Calculated properties

| Compound | Symmetry | Case | Functional | E_form of the lowest-energy stoichiometric antisite pair [eV] |
|---|---|---|---|---|
| Co2Ni5Al | I4/mmm | elements: metals | r2SCAN meta-GGA | 0.18 |
| L21 Fe2ZrSi | - | elements: metals | r2SCAN meta-GGA | 2.41 |